Calculated properties

Calculations on trigonal K2Fe2Cr3O9 (space group P-3m1) with r²SCAN+U yield a net magnetic moment μ of 0.00 μB per atom.
With DFT-PBE, we obtain for rhombohedral Ba(IO3)2 (barium iodate) (space group R3) a calculated density of 3.93 g/cm3, a ΔE vs. competing phases of 70 meV/atom and an energy of cohesion of 3.56 eV/atom. In experiments on Ba(IO3)2 (C2/c), the density is 5.23 g/cm³ (293 K).
With DFT-PBE, we obtain for tetragonal LaMn2Al2B (space group P4/mmm) (spin polarization neglected) a B0 of 121 GPa.
With DFT-r2SCAN, we obtain for Cu2GeO4 (space group P2/m) an enthalpy of formation of -1.16 eV/atom.